{"formula": "HfO2 (hafnia)", "sg": "Pca21", "case": "substitutional scandium impurity at the hafnium site next to a substitutional aluminum impurity at the hafnium site, charge -1, spin 1/2, about C1 symmetry, nucleus: Hf with 7 O at 2.05 to 2.25 Å, 3.61 Å from the atom with the most spin", "xc": "r2SCAN on HSE06 geometries", "remark": "this charge is never the stable one; the electron may be partly the host's own; the isotropic part lacks core polarization", "isotropic ¹⁷⁷Hf hyperfine coupling a [MHz]": -8.30, "axial ¹⁷⁷Hf hyperfine coupling b (A∥ = a + 2b) [MHz]": 0.23}